DFT results

Formula	Symmetry	System	Functional	Remark	Result
isolated system of one neutral fluorine atom and one neutral hafnium atom	-	lowest-lying state found, measured from the free-atom dissociation limit	scalar-relativistic CCSD(T)	not checked against measurements	potential energy of interaction with the atoms 0.5 Å apart 937.8 eV; potential energy of interaction with the atoms 0.6 Å apart 509.0 eV; potential energy of interaction with the atoms 0.7 Å apart 281.8 eV
reaction AlH(CH3)2Cl* + RhCl2* → AlH(CH3)Cl* + Rh(CH3)Cl2* on the Al/Rh-terminated RhAl(110) surface	-	-	harmonic transition-state theory on optB88-vdW//rev-vdW-DF2	the same calculation in rev-vdW-DF2 missed its lab check on barriers; a bond is so stretched that an adsorbate may be little more than its pieces; the barrier may be far too high, as the path may not begin at the reactant's lowest pose	log10 of the forward reaction rate per site in s⁻¹ at unit coverages and 200 °C 1.1; log10 of the forward reaction rate per site in s⁻¹ at unit coverages and 300 °C 3.2; log10 of the forward reaction rate per site in s⁻¹ at unit coverages and 400 °C 4.6
pristine hexagonal La2O3(0001)	-	surface O atom (bonded to 5 La; 2.0 Å below the adsorbate-free surface's top heavy atom) beside the adsorbed product of the step HfCl4 → HfCl3* + Cl*, 0.83 nm⁻² coverage	PBEsol ΔSCF on r2SCAN+rVV10 geometries	its lab check passed, but had no case like this; the product may have lower forms; a little less sure, as it converged slowly	O 1s binding energy (referenced to the vacuum level of the adsorbate-free surface, calibrated to one measured line) 533.22 eV
α-cristobalite SiO2(101) with 4.9 F per nm²	-	etch step (*O)2SiF2 + FNO(g) → (*O)SiF3 + *ONO (FNO breaking the Si-O back bond; once the site has reacted with 1 HF), 1.63 nm² cell	transition-state theory on rev-vdW-DF2//r2SCAN+rVV10	r2SCAN+rVV10 missed its lab check on barriers; a lower path may exist	log₁₀ of the barrier-crossing rate (s⁻¹ per free site) from the gas phase at 25 °C and 1 Torr -6.3; log₁₀ of the barrier-crossing rate (s⁻¹ per free site) from the gas phase at 250 °C and 1 Torr -3.4; log₁₀ of the barrier-crossing rate (s⁻¹ per free site) from the gas phase at 600 °C and 1 Torr -1.6; log10 of the rate constant in s⁻¹ for reaction from the adsorbed state at 25 °C 2.2
MgCl2(10-14)	-	reaction Mg* + 2 Cl* + CH3OH(g) → Mg vacancy + MgCl(OCH3)(g) + HCl(g) at a top Mg atom (originally bonded to 5 Cl), surface area of 1.56 nm² per cell	HSE06-D3(BJ)//r2SCAN+rVV10	r2SCAN+rVV10 missed its lab check on which materials etch	overall energy of reaction per atom etched 4.37 eV
clean (110) surface of tungsten	-	inhibitor layer of butyltrihydroxysilane (bound by Si(nBu)(OH)3 → SiC4H11O3* + ½ H2), A = 1.48 nm² per cell	optB88-vdW//r2SCAN+rVV10	r2SCAN+rVV10 missed its lab check on layers' densities and losses; its electronic state is in doubt	differential reaction energy per molecule between coverages of 4 and 4.7 nm⁻² -2.80 eV; differential reaction energy per molecule between coverages of 4.7 and 5.4 nm⁻² -1.66 eV; differential reaction energy per molecule between coverages of 5.4 and 6.1 nm⁻² 1.09 eV
clean monoclinic HfO2(-111) slab	-	surface Hf atom (bonded to 7 O; 1.4 Å below the surface's top heavy atom; one of 3 alike)	r2SCAN on r2SCAN+rVV10 geometries	-	Hf Bader charge (ground state) 2.62 e; Bader charge of Hf with the core hole (hole charge included) 2.76 e
amorphous Al2O3 with 7.2 OH per nm²	-	MoO2Cl2 adsorbed on a full inhibitor layer of hexafluoroacetylacetone (enol) (bound by Hhfac + OH* → C5HO2F6* + H2O; 2.7 per nm²), less one molecule per cell,, 1.11 nm² cell, gas at 10 Pa	transition-state theory on HSE06-D3(BJ)//r2SCAN+rVV10	not checked against measurements; one patch of a glass that a learned potential made; the slab has a lower form; with estimated vibrations	log₁₀ of the equilibrium fractional surface coverage of the undissociated molecule at 400 °C, reactions excluded -11.1
amorphous InGaZnO4 (cooled at 270 K/ps)	-	Ga atom (bonded to 4 O; 3.70 Å from the defect) at an O vacancy (charge +2; the missing O was bonded to 1 Ga and 2 Zn; nearest metals Ga at 2.0 Å, Ga at 3.0 Å, Zn at 3.0 Å, Zn at 3.0 Å and Ga at 3.1 Å)	r²SCAN	such values missed their lab check; a learned potential made the glass; includes a lasting rearrangement of the glass	⁷¹Ga quadrupolar coupling constant C_Q -21.3 MHz; asymmetry parameter η of the electric field gradient tensor 0.37
a-InGaZnO (In:Ga:Zn = 1:2:1)	-	O vacancy holding one H (charge 0; as H on metal; the missing O was bonded to 2 In and 1 Ga; nearest metals Zn at 1.7 Å, Ga at 1.9 Å, In at 2.4 Å, In at 2.5 Å and In at 3.8 Å)	HSE06	not checked against measurements; a learned potential made the glass; it may ionize in a larger cell	energy above the average of the two neighbouring charge states (positive values indicate a form that is never stable) 0.67 eV
alpha-aluminium fluoride	-	Zn substitutional on Al	DD-RSH-CAM	a lower state may be missing; a further charge may be stable; this method missed its lab check	max. stable charge state q 1 e; lowest stable defect charge state -1 e
the gas-phase reaction AlH3(CO) → AlH3 + CO	-	-	ωB97M(2)//PBE0-D3(BJ)	this method missed its lab check	bond strength as the dissociation enthalpy at T = 298 K 41.2 kJ/mol
gas-phase reaction Ge(OMe)4 → Ge(OMe)3 + OMe	-	-	a collision-limit estimate on r2SCAN-D4//PBE0-D3(BJ)	not checked against measurements	log10 of the upper limit to the high-pressure-limit rate constant (s⁻¹) at 200 °C -18.2; log10 of the upper limit to the high-pressure-limit rate constant (s⁻¹) at 300 °C -11.6; log10 of the upper limit to the high-pressure-limit rate constant (s⁻¹) at 400 °C -7.0
SiH3(NMe2) adsorbed on bare TiN(100)	-	coverage 0.86 × 10¹⁴ cm⁻², molecular state	r2SCAN+rVV10	this method missed its lab check	E_slab+ads − E_slab − E_ads,free -1.83 eV
oxidative addition Pt(CH3)2(CO)2(g) + HCl(g) → PtH(CH3)2Cl(CO)2(g)	-	-	ωB97X-D3(BJ)	-	singlet TS entropy relative to isolated reactants (T = 298 K, p = 1 bar) -145.8 J/(mol K); ΔZPE‡ (singlet, relative to separated reactants) 2.5 kJ/mol
the reaction Ti(CH3)CpCl2* + H* → TiCpCl2* + CH4* on Al-terminated Al3Ti(110)	-	-	harmonic transition-state theory on rev-vdW-DF2	this method missed its lab check on barriers; the barrier may be far too high, as the path may not begin at the reactant's lowest pose	log10 of the forward reaction rate per site in s⁻¹ at unit coverages and 200 °C 2.4; log10 of the forward reaction rate per site in s⁻¹ at unit coverages and 300 °C 4.3; log10 of the forward reaction rate per site in s⁻¹ at unit coverages and 400 °C 5.7; base-10 logarithm of the per-site reverse rate constant in s⁻¹ at 300 °C and unit coverages -7.5
BaPd2Sb2	P4/nmm	at the r2SCAN equilibrium geometry	HSE06 + Boltzmann transport with a constant mean free path	not checked against measurements	three-axis-averaged transverse orbital Δρ/ρ(0) at Bℓ = 100 T nm (ℓ the mean free path) 3.8 %; three-axis-averaged transverse orbital Δρ/ρ(0) at Bℓ = 1000 T nm (ℓ the mean free path) 71 %; orbital Δρ_∥/ρ_0 averaged over three axes at Bℓ = 100 T·nm 2.0 %; orbital Δρ_∥/ρ_0 averaged over three axes at Bℓ = 1000 T·nm 21 %
a single Cu adatom on Ru(0001) with Sn in a quarter of its top layer	-	-	r2SCAN+rVV10	not checked against measurements; the slab's magnetism may be an artefact; the added element's arrangement is assumed	hopping barrier along the easiest diffusion direction 0.578 eV
pristine C54 TiSi2(001)	-	Br atom (bonded to H, and to Ti of the surface) of intact adsorbed HBr, 0.64 nm⁻² coverage	PBEsol ΔSCF on r2SCAN+rVV10 geometries	its lab check passed, but had no case like this; the thin slab distorts; the surface is metastable, as it has a lower form; at best metastable, as a reacted form is lower	Br 3d5/2 core-level binding energy relative to E_F (calibrated against one experimental peak) 71.05 eV
ligand detachment on Al-terminated Al3Ta(110) (Al(N(CH3)3) → Al + N(CH3)3, all species adsorbed)	-	-	RPBE//rev-vdW-DF2	-	E_TS − E_IS, with the adsorbed reactant as initial state 0.18 eV
monoclinic-phase HfO2(001) capacitor with TaC(001) electrodes	-	O atom (bonded to 3 Hf at 2.06 to 2.14 Å; 5.4 Å into the monoclinic HfO2(001) from the electrode's outer plane) in a stack	r2SCAN ΔSCF	atoms' shifts narrowly missed their lab check; one small model of the interface; the oxide's binding energies are probably too high	O 1s core-level binding energy referenced to E_F and calibrated against one experimental peak 531.29 eV
polar Pca2₁ phase of ZrO2 with 3.12 cat.% Sr and compensating vacancies on 1.56% of O sites	-	(001)-oriented film, ε = -1% (biaxial), one Zr31SrO63 special quasirandom structure, monodomain, x1 along the long cell axis, x3 along P referenced to fluorite	r2SCAN+rVV10	not checked against measurements	piezoelectric stress coefficient e33 -1.33 C/m²; piezoelectric stress coefficient e31 -1.07 C/m²; piezoelectric stress coefficient e32 -2.00 C/m²; piezoelectric stress coefficient e15 -0.14 C/m²; piezoelectric stress coefficient e24 0.70 C/m²
bare RuAl(110) surface	-	C atom (in C2H5S; bonded to 3 H and C) of reacted EtSH (split into C2H5S (on Ru) and H (on Ru)), 1.00 nm⁻² coverage	r2SCAN on r2SCAN+rVV10 geometries	other products may be lower	C Bader charge (ground state) 0.04 e; Bader charge of C with the core hole (hole charge included) -1.11 e; Bader electrons gained by the adsorbate upon core-hole creation (overestimates the charge transfer) 0.47
the gas-phase dissociation FeCl(CO)3⁻ → FeCl(CO)2⁻ + CO	-	-	ωB97M-V//ωB97X-D3(BJ)	not checked against measurements; the double hybrid and the other functionals disagree; spin-contaminated	fragmentation energy at 0 K 1.19 eV
Si4O5N2 on Si(001)	-	Si dangling bond (backed by three Si, a model of the Pb1 centre) near the interface, 1.0 Å into the Si from interface 2, total charge 0, reaction: Si-H + H2O → Si-OH + H2	HISS + transition-state theory with a kT/h prefactor	one path at one site in one model; the bonds that change differ from those named; the products have a lower arrangement; not checked against measurements	log10 k_r (s⁻¹, ZPE-corrected, T = 125 °C) -3.0; log10 k_r (s⁻¹, ZPE-corrected, T = 400 °C) 3.7
beta-silicon nitride	-	P–H defect pair (P_Si–H_i), charge +1, spin 1/2, about C1 symmetry, nucleus: Si with 4 N at 1.72 to 1.78 Å, 2.7 Å from the atom with the most spin, mean of 2 alike	HSE06	this charge is never the stable one; the isotropic part lacks core polarization	isotropic part of the ²⁹Si hyperfine tensor -2.62 MHz; A_dip(²⁹Si) (A∥ = A_iso + 2A_dip) -0.48 MHz
gas-phase reaction Co(MeCp)(CO)2 → Co(CO)2 + MeCp	-	-	a collision-limit estimate on ωB97M(2)//PBE0-D3(BJ)	not checked against measurements; far from the other functionals	log10 of the upper limit to the high-pressure-limit rate constant (s⁻¹) at 200 °C -32.5; log10 of the upper limit to the high-pressure-limit rate constant (s⁻¹) at 300 °C -23.3; log10 of the upper limit to the high-pressure-limit rate constant (s⁻¹) at 400 °C -16.9
the aqueous cleavage of the Ge-O bond of Ge(OH)2F-OSiH3 (a cluster model of SiGe's oxide) by H3PO4	-	3 further explicit waters, etchant at 1 mol/L, associative path	PBE0-D3(BJ)/SMD//B3LYP-D4	this method missed its lab check	G(reactant complex) − G(separated reactants) at 25 °C 8.4 kJ/mol; free energy of the Ge–O bond-forming transition state TS1 relative to the isolated reactants at 25 °C 20.6 kJ/mol; Gibbs energy change from the separated reactants to the first intermediate (adduct) at 25 °C -4.9 kJ/mol; free energy of the hydrogen-transfer transition state TS2 with respect to the isolated reactants at 25 °C 14.7 kJ/mol; relative free energy at 25 °C of the adduct formed as the second intermediate, with the sum of the isolated reactants set to zero 16.2 kJ/mol; Gibbs energy ΔG of the Ge–O bond-breaking transition state TS3 at 25 °C referenced to infinitely separated reactants 40.9 kJ/mol
2H-molybdenum disulphide	-	Cu in an interstitial position	r2SCAN+rVV10 with HSE06 band edges + a hydrogenic model with r2SCAN's band mass	a lower state may be missing; less sure for a partly filled d or f shell	(0/+1) thermodynamic transition level above the valence band edge 1.39 eV; (0/+1) thermodynamic transition level below the conduction band edge 0.09 eV
the reaction CH3C(CH2)NCCH* → CH3C(CH)NCCH* + H* on Co/Si-terminated CoSi(100)	-	-	harmonic transition-state theory on r2SCAN+rVV10//rev-vdW-DF2	the same calculation in rev-vdW-DF2 missed its lab check on barriers; the slab's lower magnetic state isn't used	log10 k_fwd (s⁻¹) at 200 °C 7.8; log10 k_fwd (s⁻¹) at 300 °C 8.8; log10 k_fwd (s⁻¹) at 400 °C 9.4; base-10 logarithm of the per-site reverse rate constant in s⁻¹ at 300 °C and unit coverages 8.7
reaction Al(C2H5)2(Cp)* → Al(C2H5)2* + (Cp)* on Al/Co-terminated CoAl(110)	-	-	harmonic transition-state theory on RPBE//rev-vdW-DF2	the program warned about an electronic state; no saddle was found on the path	log10 k_fwd (s⁻¹) at 200 °C 12.1; log10 k_fwd (s⁻¹) at 300 °C 12.7; log10 k_fwd (s⁻¹) at 400 °C 13.1; base-10 logarithm of the per-site reverse rate constant in s⁻¹ at 300 °C and unit coverages 11.9; log10 of the reaction probability per incident gas molecule at 300 °C -0.6
bare AlN(10-10)	-	S atom (in C2H5S; bonded to C, and to 2 Al of the surface) of reacted EtSH (split into C2H5S (on Al) and H (on N)), coverage 1.08 per nm²	r2SCAN ΔSCF on r2SCAN+rVV10 geometries	its lab check passed, but had no case like this; other products may be lower	S 2p3/2 binding energy (referenced to the vacuum level of the adsorbate-free surface, calibrated to one measured line) 166.99 eV